| Crystal | Case | Theory | Remark | Result |
|---|---|---|---|---|
| wurtzite GaN with 33.3% In on the cation sublattice | (0001)-oriented film at +3% biaxial strain, single Ga32In16N48 special quasirandom structure, monodomain | r2SCAN | not checked against measurements | 33 component of the piezoelectric stress tensor e 1.35 C/m²; 31 component of the piezoelectric stress tensor e -0.20 C/m²; 15 component of the piezoelectric stress tensor e -0.17 C/m²; piezoelectric stress constant e31,f of a clamped thin film -0.64 C/m² |
| wurtzite Al0.67Sc0.33N in which Ca replaces 2.08% of the cations and O replaces 2.08% of the anions | fully relaxed, single Al31Sc16CaN47O SQS, single domain | r2SCAN+rVV10 | not checked against measurements | 33 component of the piezoelectric stress tensor e 2.70 C/m²; 31 component of the piezoelectric stress tensor e -0.75 C/m²; 15 component of the piezoelectric stress tensor e -0.25 C/m²; piezoelectric stress constant e31,f of a clamped thin film -2.61 C/m² |
| polar orthorhombic (Pca21) ZrO2 with Ge on 6.25% of the cation sites and uncompensated vacancies on 1.56% of the O sites | stress-free, one quasi-random Zr30Ge2O63 cell, single domain, axis 1 the long one and 3 along the polarization as counted from fluorite | PBEsol | not checked against measurements | 33 component of the piezoelectric stress tensor e -1.80 C/m²; 31 component of the piezoelectric stress tensor e -1.61 C/m²; 32 component of the piezoelectric stress tensor e -1.82 C/m²; 15 component of the piezoelectric stress tensor e -0.65 C/m²; 24 component of the piezoelectric stress tensor e 0.91 C/m² |
| wurtzite AlN with Sc on 16.7% of the cation sites, with the dopants filling adjacent basal planes in turn | stress-free, Al40Sc8N48 cell, single domain | HSE06 | - | 33 component of the piezoelectric stress tensor e 1.56 C/m²; 31 component of the piezoelectric stress tensor e -0.56 C/m²; 15 component of the piezoelectric stress tensor e -0.35 C/m²; piezoelectric stress constant e31,f of a clamped thin film -1.16 C/m² |
| gallium-doped ZrO2 in the polar Pca2_1 phase, Ga on 6.25% of cation sites with compensating V_O on 1.56% of O sites | (111) layer strained biaxially by +2%, random alloy modelled by a single Zr30Ga2O63 SQS, no domain walls, long axis as 1 and polarization direction as 3, fluorite taken as the nonpolar reference | LDA | not checked against measurements | 33 component of the piezoelectric stress tensor e -1.29 C/m²; 31 component of the piezoelectric stress tensor e -0.94 C/m²; 32 component of the piezoelectric stress tensor e -2.14 C/m²; 15 component of the piezoelectric stress tensor e -0.10 C/m²; 24 component of the piezoelectric stress tensor e 1.20 C/m² |
| beryllium-doped HfO2 in the polar Pca2_1 phase, Be on 3.12% of cation sites with compensating V_O on 1.56% of O sites | stress-free, one Hf31BeO63 SQS, monodomain, 1 = long axis, 3 = polarization direction with fluorite as the nonpolar reference | r2SCAN+rVV10 | not checked against measurements | 33 component of the piezoelectric stress tensor e -1.63 C/m²; 31 component of the piezoelectric stress tensor e -1.54 C/m²; 32 component of the piezoelectric stress tensor e -1.46 C/m²; 15 component of the piezoelectric stress tensor e -0.18 C/m²; 24 component of the piezoelectric stress tensor e 0.56 C/m² |
| wurtzite AlN with 25% Er on the cation sublattice | fully relaxed, single Al36Er12N48 SQS, single domain | LDA | not checked against measurements | 33 component of the piezoelectric stress tensor e 2.12 C/m²; 31 component of the piezoelectric stress tensor e -0.78 C/m²; 15 component of the piezoelectric stress tensor e -0.39 C/m²; piezoelectric stress constant e31,f of a clamped thin film -1.85 C/m² |
| wurtzite AlN with La on 8.33% of the cation sites | (0001) film at +3% biaxial strain, one quasi-random Al44La4N48 cell, single domain | PBEsol | not checked against measurements | 33 component of the piezoelectric stress tensor e 2.34 C/m²; 31 component of the piezoelectric stress tensor e -0.50 C/m²; 15 component of the piezoelectric stress tensor e -0.25 C/m²; piezoelectric stress constant e31,f of a clamped thin film -1.51 C/m² |
| Nb- and N-doped o-HfO2 (Pca2₁), Nb on 12.5% of cation sites and N on 6.25% of anion sites | stress-free, one Hf28Nb4O60N4 SQS, monodomain, 1 = long axis, 3 = polarization direction with fluorite as the nonpolar reference | r2SCAN | not checked against measurements | 33 component of the piezoelectric stress tensor e -1.12 C/m²; 31 component of the piezoelectric stress tensor e -2.21 C/m²; 32 component of the piezoelectric stress tensor e -1.58 C/m²; 15 component of the piezoelectric stress tensor e -0.44 C/m²; 24 component of the piezoelectric stress tensor e 0.68 C/m² |
| wurtzite AlN with 33.3% Y on the cation sublattice | (0001)-oriented film at -2% biaxial strain, single Al32Y16N48 special quasirandom structure, monodomain | LDA | not checked against measurements | 33 component of the piezoelectric stress tensor e 1.80 C/m²; 31 component of the piezoelectric stress tensor e -0.94 C/m²; 15 component of the piezoelectric stress tensor e -0.66 C/m²; piezoelectric stress constant e31,f of a clamped thin film -1.93 C/m² |
| polar orthorhombic (Pca21) Hf0.5Zr0.5O2 with Al on 12.5% of the cation sites and F on 6.25% of the anion sites | stress-free, one quasi-random Hf14Zr14Al4O60F4 cell, single domain, axis 1 the long one and 3 along the polarization as counted from fluorite | LDA | not checked against measurements; a more distorted form of the stress-free polar phase is lower | 33 component of the piezoelectric stress tensor e -1.63 C/m²; 31 component of the piezoelectric stress tensor e -1.84 C/m²; 32 component of the piezoelectric stress tensor e -1.62 C/m²; 15 component of the piezoelectric stress tensor e -0.36 C/m²; 24 component of the piezoelectric stress tensor e 0.69 C/m² |
| scandium-doped Hf0.5Zr0.5O2 in the polar Pca2_1 phase, Sc on 6.25% of cation sites with compensating V_O on 1.56% of O sites | (111) layer strained biaxially by -3%, random alloy modelled by a single Hf15Zr15Sc2O63 SQS, no domain walls, long axis as 1 and polarization direction as 3, fluorite taken as the nonpolar reference | r2SCAN+rVV10 | not checked against measurements | 33 component of the piezoelectric stress tensor e -2.09 C/m²; 31 component of the piezoelectric stress tensor e -0.61 C/m²; 32 component of the piezoelectric stress tensor e -1.81 C/m²; 15 component of the piezoelectric stress tensor e -0.04 C/m²; 24 component of the piezoelectric stress tensor e 0.78 C/m² |
| wurtzite Zn0.67Mg0.33O with scandium substituted on 4.17% of cation sites and a compensating cation-vacancy concentration of 2.08% of cation sites | fully relaxed, single Zn29Mg16Sc2O48 SQS, single domain | LDA | not checked against measurements; functionals disagree widely | 33 component of the piezoelectric stress tensor e 1.87 C/m² |
| Mg/Ta co-substituted wurtzite GaN with cation-site fractions of 8.33% Mg and 4.17% Ta | fully relaxed, single Ga42Mg4Ta2N48 SQS, single domain | HSE06 | not checked against measurements | 33 component of the piezoelectric stress tensor e 0.90 C/m²; 31 component of the piezoelectric stress tensor e -0.40 C/m²; 15 component of the piezoelectric stress tensor e -0.27 C/m²; piezoelectric stress constant e31,f of a clamped thin film -0.66 C/m² |
| wurtzite GaN with Mg on 16.7% of the cation sites and Si on 16.7% of the cation sites | (0001) film at +2% biaxial strain, one quasi-random Ga32Mg8Si8N48 cell, single domain | PBEsol | not checked against measurements | 33 component of the piezoelectric stress tensor e 1.21 C/m²; 31 component of the piezoelectric stress tensor e -0.27 C/m²; 15 component of the piezoelectric stress tensor e -0.18 C/m²; piezoelectric stress constant e31,f of a clamped thin film -0.63 C/m² |
| charge-compensated Gd/Si co-doped polar orthorhombic HfO2 (Pca2_1) with Gd on 6.25% and Si on 3.12% of cation sites and vacancies on 1.56% of O sites | stress-free, one Hf29Gd2SiO63 SQS, monodomain, 1 = long axis, 3 = polarization direction with fluorite as the nonpolar reference | PBEsol | not checked against measurements | 33 component of the piezoelectric stress tensor e -0.80 C/m²; 31 component of the piezoelectric stress tensor e -0.82 C/m²; 32 component of the piezoelectric stress tensor e -0.94 C/m²; 15 component of the piezoelectric stress tensor e 0.03 C/m²; 24 component of the piezoelectric stress tensor e 0.72 C/m² |